First-principles data

crystal  symmetry  functional  remark  computed band gap in the presence of spin-orbit coupling [eV]  experimental value
Pt2TiAl  I4/mmm, No. 139  r2SCAN  -  0.00  -
YAmO4  R-3m, No. 166  r2SCAN  -  0.00  -
LaIr4In2Ge4  I-42m, No. 121  r2SCAN  -  0.00  -
MoNi4Pt3  I4/mmm, No. 139  r2SCAN  -  0.00  -
Ag2Au3Sn2  P-1, No. 2  r2SCAN  -  0.00  -
TlCuTeSe3  Cmcm, No. 63  HSE06  -  0.00  -
Sr2PtAg3  Cm, No. 8  r2SCAN  -  0.00  -
Sr5Zn2Sn5  C2/m, No. 12  r2SCAN  -  0.00  -
MnNiPdPt  Pmmm, No. 47  r2SCAN  -  0.00  -
HfPd6Ge  Cmmm, No. 65  r2SCAN  -  0.00  -
Ti2CrCoIr2Ga2  P-4m2, No. 115  r2SCAN  -  0.00  -
CoAu2F8  C2/m, No. 12  r2SCAN+U+rVV10  -  0.00  -
FeTi4Te8  C2/m, No. 12  r2SCAN+rVV10  -  0.00  -
Pd5Te  Cmmm, No. 65  r2SCAN  -  0.00  Pd5Te (phase not stated): band gap = 0 eV (a metal, no gap)
SmPdHg  P-62m, No. 189  r2SCAN  4f levels left out  0.00  -
Ge2Te3  P-31m, No. 162  HSE06  -  0.00  -